DFT results

PET-MAD-S 1.6 (machine-learned potential) gives Ag3F8Zn2 [No. 12] a V/N of 14.4 Å³ per atom. PET-OMAD-S (machine-learned potential) predicts that CsNa2RbS4Zn2 [No. 5] has a V/N of 25.4 Å³ per atom. MACE-MPA-0 (machine-learned potential) gives MgNiPd3Pt4 [No. 42] a V/N of 15.1 Å³ per atom. r2SCAN+D3(BJ) predicts that Mo3S4Se4W [No. 6] has a V/N of 19.2 Å³ per atom.